Simulation summary

SnLa2CaN (No. 123) was studied in DFT-r2SCAN (remark: without LO-TO splitting), where its highest zone-center phonon equals 287 cm⁻¹.